Computed values

| compound | symmetry | system | theory | cell volume per atom [Å3/atom] |
|---|---|---|---|---|
| Ga4SeTe5 | Cm | at 4 GPa | rev-vdW-DF2 | 25 |